r2SCAN+rVV10 gives holmium oxychloride [P4/ncc, no. 130] (orbitals: Cl Ho O) a share of Cl s at the bottom of a free layer's empty states of 4 %, a share of Cl p at the bottom of a free layer's empty states of 1 %, a share of Ho s at the bottom of a free layer's empty states of 55 %, a share of Ho d at the bottom of a free layer's empty states of 34 %, a share of O s at the bottom of a free layer's empty states of 0.00 % and a share of O p at the bottom of a free layer's empty states of 1 %.